{"formula": "baddeleyite (ZrO2)", "case": "Li incorporated on the Zr sublattice, charge -2, spin 1/2, about C1 symmetry, nucleus: Zr with 7 O at 2.05 to 2.25 Å, 2.23 Å from the atom with the most spin", "xc": "HSE06", "remark": "this charge is never the stable one", "⁹¹Zr quadrupole coupling constant C_Q [MHz]": -26.4, "EFG asymmetry parameter η": 0.16, "atomic spin population (Voronoi partitioning) [electrons]": -0.013, "spin-up minus spin-down s occupation in the atom's PAW sphere [electrons]": -0.003, "local p-channel spin population (PAW-sphere projection) [electrons]": -0.001, "d-orbital spin population in the atom's PAW sphere [electrons]": -0.010}
{"formula": "ordered Hf0.5Zr0.5O2", "sg": "Pc, #7", "case": "H–Sr defect pair (H_i–Sr_Hf), polar orthorhombic phase, Hf and Zr in alternate (001) planes, charge 0, spin 1/2, about C1 symmetry, nucleus: Zr with 7 O at 2.02 to 2.31 Å, 2.1 Å from the atom with the most spin", "xc": "HSE06", "remark": "this charge is never the stable one", "⁹¹Zr quadrupole coupling constant C_Q [MHz]": -20.2, "EFG asymmetry parameter η": 0.17, "atomic spin population (Voronoi partitioning) [electrons]": -0.013, "spin-up minus spin-down s occupation in the atom's PAW sphere [electrons]": -0.003, "d-orbital spin population in the atom's PAW sphere [electrons]": -0.010}